r2SCAN gives monoclinic PaScNa2S4 (P2/m, no. 10) a field gradient Vzz (Sc) of -0.34 ×10²¹ V/m², a field gradient's asymmetry (Sc) of 0.10, a quadrupole coupling size (Sc) of 1.78 MHz and a highest NQR line (Sc) of 0.382 MHz. r2SCAN gives hexagonal SnAuPr (P63mc, no. 186) a field gradient Vzz (Sn) of 8.04 ×10²¹ V/m² and a field gradient's asymmetry (Sn) of 0.00. r2SCAN predicts that trigonal Sc3CSbN (P-3m1, no. 164) has a field gradient Vzz (C) of 0.86 ×10²¹ V/m², a field gradient's asymmetry (C) of 0.00, a field gradient Vzz (Sb) of -36.8 ×10²¹ V/m², a field gradient's asymmetry (Sb) of 0.00, a quadrupole coupling size (Sb) of 483 MHz and a highest NQR line (Sb) of 145 MHz. r²SCAN+U predicts that tetragonal CoAc2TlO6 (P4mm, no. 99) has a field gradient Vzz (Tl) of -0.65 ×10²¹ V/m², a field gradient's asymmetry (Tl) of 0.00, a field gradient Vzz (Co) of 18.4 ×10²¹ V/m², a field gradient's asymmetry (Co) of 0.00, a quadrupole coupling size (Co) of 187 MHz and a highest NQR line (Co) of 40.0 MHz. r2SCAN gives orthorhombic Al14ZnSi (Amm2, no. 38) a field gradient Vzz (Zn) of 1.43 ×10²¹ V/m², a field gradient's asymmetry (Zn) of 0.55, a quadrupole coupling size (Zn) of 4.22 MHz, a highest NQR line (Zn) of 1.20 MHz, a field gradient Vzz (Si) of 0.76 ×10²¹ V/m² and a field gradient's asymmetry (Si) of 0.11. r²SCAN+rVV10 predicts that tetragonal ScY4Te5 (I4/m, no. 87) has a field gradient Vzz (Y) of -0.76 ×10²¹ V/m², a field gradient's asymmetry (Y) of 0.41, a field gradient Vzz (Sc) of 1.17 ×10²¹ V/m², a field gradient's asymmetry (Sc) of 0.00, a quadrupole coupling size (Sc) of 6.25 MHz and a highest NQR line (Sc) of 1.34 MHz. r2SCAN predicts that trigonal InZn6La2 (P-3m1, no. 164) has a field gradient Vzz (La) of -2.67 ×10²¹ V/m², a field gradient's asymmetry (La) of 0.00, a quadrupole coupling size (La) of 13.3 MHz, a highest NQR line (La) of 2.85 MHz, a field gradient Vzz (Zn) of 2.33 ×10²¹ V/m² and a field gradient's asymmetry (Zn) of 0.71. r2SCAN predicts that tetragonal ordered BaMg0.5Zn1.5Sn2 (P-4m2, no. 115) has a field gradient Vzz (Ba) of 4.16 ×10²¹ V/m², a field gradient's asymmetry (Ba) of 0.28, a quadrupole coupling size (Ba) of 23.7 MHz, a highest NQR line (Ba) of 12.0 MHz, a field gradient Vzz (Mg) of -0.86 ×10²¹ V/m² and a field gradient's asymmetry (Mg) of 0.00. r2SCAN predicts that orthorhombic Zn2Pd2Ca3 (Pbcm, no. 57) has a field gradient Vzz (Pd) of 8.66 ×10²¹ V/m², a field gradient's asymmetry (Pd) of 0.98, a quadrupole coupling size (Pd) of 138 MHz and a highest NQR line (Pd) of 36.7 MHz. r²SCAN+rVV10 gives monoclinic C15H21BrO2 (P21, no. 4) a field gradient Vzz (Br) of 73.0 ×10²¹ V/m², a field gradient's asymmetry (Br) of 0.08, a quadrupole coupling size (Br) of 545 MHz and a highest NQR line (Br) of 273 MHz. r2SCAN gives tetragonal Al2PdLaGe (I4mm, no. 107) a field gradient Vzz (Ge) of -0.76 ×10²¹ V/m², a field gradient's asymmetry (Ge) of 0.00, a quadrupole coupling size (Ge) of 3.60 MHz and a highest NQR line (Ge) of 0.599 MHz. r2SCAN predicts that orthorhombic FeTaSi (Pnma, no. 62) has a field gradient Vzz (Ta) of -5.76 ×10²¹ V/m², a field gradient's asymmetry (Ta) of 0.16, a quadrupole coupling size (Ta) of 441 MHz, a highest NQR line (Ta) of 94.3 MHz, a field gradient Vzz (Fe) of -0.70 ×10²¹ V/m² and a field gradient's asymmetry (Fe) of 0.48. r²SCAN+rVV10 predicts that orthorhombic ordered Rb0.25Na0.5Li0.25I (Cmcm, no. 63) has a field gradient Vzz (Rb) of 0.39 ×10²¹ V/m², a field gradient's asymmetry (Rb) of 0.94, a quadrupole coupling size (Rb) of 1.26 MHz, a highest NQR line (Rb) of 0.719 MHz, a field gradient Vzz (Na) of 0.192 ×10²¹ V/m² and a field gradient's asymmetry (Na) of 0.26. r2SCAN gives Ca3Ni8Sn (R3m) a field gradient Vzz (Sn) of 0.86 ×10²¹ V/m² and a field gradient's asymmetry (Sn) of 0.00. r2SCAN predicts that orthorhombic InSc3O (Cmcm, no. 63) has a field gradient Vzz (In) of 18.6 ×10²¹ V/m², a field gradient's asymmetry (In) of 0.30, a quadrupole coupling size (In) of 348 MHz, a highest NQR line (In) of 57.5 MHz, a field gradient Vzz (O) of 0.85 ×10²¹ V/m² and a field gradient's asymmetry (O) of 0.78. r2SCAN predicts that monoclinic sodium hexafluorozirconate(IV) (P21/c, no. 14) has a field gradient Vzz (Zr) of -6.04 ×10²¹ V/m², a field gradient's asymmetry (Zr) of 0.47, a quadrupole coupling size (Zr) of 25.7 MHz and a highest NQR line (Zr) of 7.41 MHz.